DFT results

At the rev-vdW-DF2 level, the reaction AlCpCl2* → AlCpCl* + Cl* on Al/Ir-terminated IrAl(110) (remark: this method missed its lab check; the saddle has no imaginary mode on a rigid slab) shows an ETS − EIS, with the adsorbed reactant as initial state of 0.34 eV and a saddle-point energy with respect to the gaseous reactant of -2.79 eV.
At the ωB97M-V//ωB97X-D3(BJ) level, the gas-phase protolysis MoO2Cl2 + (CH3)3CNH2 → MoO2((CH3)3CNH)Cl + HCl (remark: this method missed its lab check on transition metals' reaction enthalpies) shows a heat of reaction ΔH at 298 K of 13.4 kJ mol⁻¹, a Gibbs free energy of the products relative to the reactants at 100 °C and 1 bar of 23.3 kJ mol⁻¹, a Gibbs free energy of the products relative to the reactants at 200 °C and 1 bar of 26.4 kJ mol⁻¹, a Gibbs free energy of the products relative to the reactants at 300 °C and 1 bar of 29.5 kJ mol⁻¹ and a Gibbs free energy of the products relative to the reactants at 400 °C and 1 bar of 32.5 kJ mol⁻¹.
At the HSE06 (partly with r²SCAN force constants) + T-matrix and Boltzmann transport level, a C substitutional on Sn in rutile tin dioxide [P42/mnm] (neutral, off-site C, vacancy–interstitial-like, defect concentration 1×10²⁰ cm⁻³, directionally averaged) (remark: the same calculation in r2SCAN missed its lab check) shows a phonon thermal conductivity kph at 300 K for a Casimir length of 20 nm of 8.38 W/m-K, a phonon thermal conductivity kph at 300 K for a Casimir length of 100 nm of 12.6 W/m-K and a phonon thermal conductivity kph at 300 K for a Casimir length of 1000 nm of 17.8 W/m-K.
According to a collision-limit estimate on ωB97M-V//PBE0-D3(BJ), the gas-phase reaction LaCp2(nPr) → LaCp2 + nPr (remark: not checked against measurements) has an upper limit of log10 k∞ (k∞ in s⁻¹) at 200 °C of -10.9, an upper limit of log10 k∞ (k∞ in s⁻¹) at 300 °C of -5.7 and an upper limit of log10 k∞ (k∞ in s⁻¹) at 400 °C of -2.0.
At the DD-PBE0 level, Cl on O's site in amorphous Ga-Zn oxide (Ga:Zn = 1:2) (at an O site originally bonded to Ga at 1.92 Å, Zn at 1.96 Å, Zn at 1.99 Å, Zn at 2.09 Å) (remark: a learned potential made the glass; not checked against measurements; one site in one model; includes a lasting rearrangement of the glass) shows an O vacancy filling energy relative to ½Cl2 (q = 0 empty, q = +1 filled, EF at the CBM, negative if exothermic) of -1.15 eV and an O vacancy filling energy relative to ½Cl2 (q = +2 empty, q = +1 filled, EF at the CBM, negative if exothermic) of -2.90 eV.
At the r²SCAN+rVV10 level, the reaction SiH4(g) → SiH3* + H* (dissociative adsorption; SiH3 goes to the As atom and H to the Ga atom) at two bonded surface atoms (bare Ga and bare As) on bare GaAs(111)A-(2×2) (A = 1.66 nm² per surface cell) (remark: this method missed its lab check on barriers; a higher saddle may lie on the way) shows an energy barrier measured from the adsorbed state of 0.93 eV, an ETS relative to separated reactants of 0.70 eV, a reverse barrier of 0.67 eV and an overall kinetic barrier (largest cumulative energy climb between any state and a later one) of 0.93 eV.
At the ωB97M-V//ωB97X-D3(BJ) level, the association complex formed by MoCl4 and SiH(CH3)3 in the gas phase before they exchange ligands to yield MoHCl3 and SiCl(CH3)3 (triplet multiplicity) (remark: not checked against measurements) shows a H − H(separated reactants) at 298 K of -40.3 kJ mol⁻¹.
According to PBEsol on r²SCAN geometries, Ni on Ta's site in Ta4N3 [I4/mmm] (an ordered alloy, the lowest of the inequivalent sites) (remark: not checked against measurements) has a Ni impurity formation energy, referenced to bulk Ni and bulk Ta of 1.78 eV.
According to LC-ωPBE-D3(BJ)/SMD//B3LYP-D4, the aqueous cleavage of the Si-Ge bond of SiH2(GeH3)-GeH3 (a cluster model of SiGe) by F⁻ with NH4⁺ (3 further explicit waters, etchant at 1 mol/L, its parts already together, direct path with no adduct) (remark: this method missed its lab check; no saddle was found, so a constrained structure stands in for it) has a G(TS1) − G(separated reactants) for Si-F formation and Si-Ge cleavage at 25 °C of 116.8 kJ mol⁻¹ and a Gibbs energy of the Si–O bond-forming transition state (TS2) at 25 °C measured from the reactants at infinite separation of 98.9 kJ mol⁻¹.
At the RPBE//rev-vdW-DF2 level, CNH on a tetragonal MoSi2(110) surface terminated by both Mo and Si atoms (remark: the same calculation in rev-vdW-DF2 missed its lab check) shows an E_f [CH4(g)/NH3(g)/H2(g) reference] of 2.27 eV.
At the ωB97M-V//ωB97X-D3(BJ) level, the gas-phase ion-pair formation e⁻ + TiCl3(OtBu) → TiCl2(OtBu)⁺ + Cl⁻ + e⁻ (remark: not checked against measurements) shows a thermodynamic threshold energy at 0 K of 8.30 eV.
At the optB88-vdW//r²SCAN+rVV10 level, the reaction BuCCH → C6H9* + H* (by C-H scission; BuCCH = 1-hexyne) on amorphous Al2O3 surface bearing 7.2 OH groups per nm² (A = 1.11 nm² per cell) (remark: not checked against measurements; one patch of a glass that a learned potential made; the slab has a lower form) shows a reaction energy before product desorption, relative to the separated reactants of -0.32 eV.
According to DFT (r2SCAN), the N vacancy in wurtzite aluminum nitride [P63mc] (total magnetic moment 1 μB for q = +2 and 0 μB for q = +1) (remark: such barriers missed their lab check, and real ones can be far lower) has a classical activation energy for hole capture at charge +1, from the CC diagram of 0.09 eV and a nonradiative hole capture barrier in the Marcus approximation, charge state +1 before capture of 0.10 eV.
At the PBE0-D3(BJ)//ωB97X-D3(BJ) level, the MoO(NH2) + Cl channel of gas-phase MoOCl(NH2) dissociation (remark: not checked against measurements; a ground state's spin is unsure) shows a BDE(0 K) of 4.40 eV.
According to DFT-PBEsol, Pca2₁ HfO2 with 3.12% Ba on cation sites, compensated by vacancies on 1.56% of O sites ((001) film, -1% biaxial strain, Hf31BaO63 SQS cell, single domain, axis 1 = long axis, axis 3 ∥ P (fluorite reference)) (remark: not checked against measurements) has a piezoelectric strain coefficient d33,f of a clamped thin film, normal to the film plane of -2.88 pm/V.
At the r²SCAN+rVV10//rev-vdW-DF2 level, the reaction CNH* → CN* + H* on Si-terminated ZrSi2(021) (axes c < a < b) (remark: not checked against measurements) shows a ΔEr (each adsorbed species calculated separately) of -0.57 eV.